Computed values

PBE+D3(BJ) gives TiWMo₂Se₆Te₂ (Cm) (-0.5% biaxial strain in the (100) plane) a longest distance from W to its first shell of neighbours of 2.741 Å and a strain normal to the (100) plane of 0.237 %. PET-MAD-S 1.6 (machine-learned potential) gives K₄SnS₄ (P4̄3m) an energy of formation of -1.2 eV per atom. GGA-PBEsol predicts that GeSi4 (R3m) has a mean electron mass of 0.26 electron masses. PBE+D3(BJ) gives WMo₂ReSe₈ (Pmm2) (+1% biaxial strain in the (010) plane) a lattice constant a of 3.284 Å, a lattice constant b of 12.68 Å, a lattice constant c of 5.728 Å, a density of 8.310 g/cm³, a mean distance to the nearest neighbour of 2.523 Å and a shortest distance from W to its first shell of neighbours of 2.533 Å.